formula; space group; method; modulus of rigidity (G) [GPa]; tensile modulus [GPa]
Sc7InSn4Se16; R3m; r2SCAN+rVV10; 19; 49
CaTb3Sc4Te8; R-3m; r²SCAN; 30; 77
Co3BeSi4; C2/m; r²SCAN; 94; 243
Be3Al2GeSe4; C2; r2SCAN+rVV10; 45; 112
Ba4ScCrMo2O12; R-3m; r²SCAN; 97; 243
TlScSe2; P63/mmc; r2SCAN+rVV10; 29; 72
ZnSi2CN2; I-4m2; r²SCAN; 145; 357
Mg3NbN3F; Pm-3m; r²SCAN; 137; 333